DFT results

When nitrogen solute at the Σ7 CSL symmetric tilt boundary (321)[1̄11] in fcc copper (1 solute atom per 0.96 nm²) is calculated with DFT-r2SCAN (remark: this method missed its lab check), the lowest segregation energy, referenced to an interstitial site in bulk Cu (negative values favour segregation) is -0.58 eV.